r²SCAN+D3(BJ) run on C16H4I4As4 (space group P-1, triclinic), at 1.5 GPa finished: crystal density = 3.716 g/cc, nearest-neighbor distance averaged over all atoms = 1.474 angstrom, mean distance between the arsenic site and the 2 closest atoms = 1.896 angstrom
DFT-PBEsol run on V2WSiGe5 (space group P1, triclinic), -1.2% uniaxial strain parallel to [010] finished: DOS within ~0.2 eV of EF = 0.500 states/eV per atom, E_strain = 1.931 meV per atom, uniaxial normal stress (compression negative) = -3.542 GPa
SOGGA11 run on CrRu3Al2 (space group Cmmm, orthorhombic) finished: net magnetization = 0.0 μB/atom
PET-OMat-S (machine-learned potential) run on Al2S2Se (space group I41md) finished: E_f = -1.0 eV atom⁻¹
MACE-MPA-0 (machine-learned potential) run on K2Li2SrP2 (space group R-3m, rhombohedral) finished: second-order elastic constant C44 = 3.74 GPa, polycrystalline Poisson's ratio ν (Hill average) = 0.267, longitudinal wave speed cL in a polycrystal = 3.942 km s⁻¹, aggregate shear-wave velocity VS = 2.222 km s⁻¹, Debye temperature from elastic constants = 235.3 K
DFT-PBEsol run on LuSbO4 (space group P21/c, monoclinic), constrained to the LuBiO4 lattice finished: bulk modulus = 100 GPa
DFT-HSE06 run on MgZn5Se2Te4 (space group P3m1, trigonal) finished: atomic volume = 28 Å^3/atom
DFT-r2SCAN run on Sn4SSe2Te (space group I-4m2, tetragonal) finished: E_f = -0.3 eV atom⁻¹
PET-MAD-S 1.6 (machine-learned potential) run on MgGaBSe2STe (space group P1) (remark: without LO-TO splitting) finished: maximum zone-center phonon frequency (no LO-TO splitting) = 613 cm^-1
DFT-r2SCAN run on Re4CrSi3 (space group I4/mcm) finished: crystal density = 13.96 g/cc, nearest-neighbor distance averaged over all atoms = 2.449 angstrom, a = 9.406 angstrom, unit cell dimension c = 4.736 angstrom, mean distance between the rhenium site and the 15 closest atoms = 2.803 angstrom
DFT (LDA) run on SnGeO4 (space group Cmmm) finished: Hill shear modulus = 113.1 GPa, VRH Young's modulus = 292.4 GPa, polycrystalline Poisson's ratio ν (Hill average) = 0.293, longitudinal wave speed cL in a polycrystal = 7.562 km s⁻¹, aggregate shear-wave velocity VS = 4.093 km s⁻¹
SCAN+rVV10 run on 3R-InAgO2, under +3.38% shear between [1-100] and [11-20] (remark: doubtful) finished: hole conductivity effective mass (directional harmonic mean) = 0.870 m_e
optPBE-vdW run on Sc2PSe (space group Pmmn), +0.75% biaxial strain in the (001) plane finished: atomic volume = 20 Å^3/atom
DFT (LDA) run on CoNi (space group Pm-3m) finished: DOS within ~0.2 eV of EF = 1.879 states/eV per atom, average electron speed at the Fermi level = 2.069 10⁵ m/s, spin polarisation in the vicinity of the Fermi level = -78.86 %, largest local magnetic moment (spin contribution) = 1.600 μ_B; vs measured: CoNi (Fm-3m): ordered moment = 1.8 μB (for Co, neutron diffraction)
TASK run on SiO2 (space group P6322, hexagonal), -0.8% uniaxial strain parallel to [0001] finished: conduction-band effective mass = 0.59 m_e; vs measured: SiO2 (amorphous): electron mass = 0.5 m_e (film, tunnelling effective mass, thermally grown thin oxide, Fowler-Nordheim tunnelling)
WC run on Mg4ZrAg5 (space group P4/mmm, tetragonal) finished: reflectivity at 589 nm = 69.69 %, refractive index n (λ = 589 nm) = 1.688, optical constant k at λ = 589 nm = 3.879, refractive index n (λ = 193 nm) = 0.851, optical constant k at λ = 193 nm = 1.356